compound  space group  system  theory  result
AuCuO4  Amm2, orthorhombic  -  vdW-DF-C09  D(E) averaged from about 0.2 eV below to about 0.2 eV above EF 0.592 states/eV per atom
Ni3Cu3Sn2  Pmm2, orthorhombic  (001) plane strained biaxially by -0.5%  PBE  D(E) averaged from about 0.2 eV below to about 0.2 eV above EF 0.546 states/eV per atom; elastic strain energy 0.413 meV/atom
Ce3Ga  Pm-3m, cubic  external pressure of 0.5 GPa  LDA  D(E) averaged from about 0.2 eV below to about 0.2 eV above EF 3.007 states/eV per atom; mean Fermi velocity ⟨vF⟩ 1.498 10⁵ m/s
InGaPSb  P3m1, trigonal  (0001) biaxial strain, ε∥ = +2%, ε⊥ = 0  r2SCAN+D3(BJ)  D(E) averaged from about 0.2 eV below to about 0.2 eV above EF 0.129 states/eV per atom